Calculations on PtNiFe₆ in #65 with r2SCAN yield a field gradient Vzz (Pt) of 9.67 ×10²¹ V/m² and a field gradient's asymmetry (Pt) of 0.58. With r2SCAN, we obtain for pyrochlore Nb₂Hg₂O₇ a field gradient Vzz (Hg) of -24.5 ×10²¹ V/m², a field gradient's asymmetry (Hg) of 0.00, a quadrupole coupling size (Hg) of 229 MHz and a highest NQR line (Hg) of 115 MHz. Calculations on Bi₂HgBa₂ in #36 with r2SCAN+rVV10 yield a field gradient Vzz (Hg) of -7.13 ×10²¹ V/m², a field gradient's asymmetry (Hg) of 0.93, a quadrupole coupling size (Hg) of 66.8 MHz and a highest NQR line (Hg) of 37.9 MHz. With r2SCAN, we obtain for In₂AuHf in #123 a field gradient Vzz (Hf) of 3.69 ×10²¹ V/m², a quadrupole coupling size (Hf) of 301 MHz, a highest NQR line (Hf) of 64.4 MHz, a field gradient Vzz (Au) of 18.0 ×10²¹ V/m² and a field gradient's asymmetry (Au) of 0.00. With r2SCAN+rVV10, we obtain for RbLaHg2Br8 in P-1 a field gradient Vzz (Hg) of -35.7 ×10²¹ V/m², a field gradient's asymmetry (Hg) of 0.29, a quadrupole coupling size (Hg) of 334 MHz and a highest NQR line (Hg) of 169 MHz. With r2SCAN, we obtain for AuAg₂Ca₂ in #12 a field gradient Vzz (Au) of -14.7 ×10²¹ V/m², a field gradient's asymmetry (Au) of 0.78, a quadrupole coupling size (Au) of 194 MHz and a highest NQR line (Au) of 106 MHz. Calculations on PtPdRh in #59 with r2SCAN yield a field gradient Vzz (Pt) of 1.37 ×10²¹ V/m² and a field gradient's asymmetry (Pt) of 0.05. Calculations on RhOsLa₄Cl₂ in #10 with r2SCAN+rVV10 yield a field gradient Vzz (Os) of -20.3 ×10²¹ V/m², a field gradient's asymmetry (Os) of 0.23, a quadrupole coupling size (Os) of 422 MHz and a highest NQR line (Os) of 213 MHz.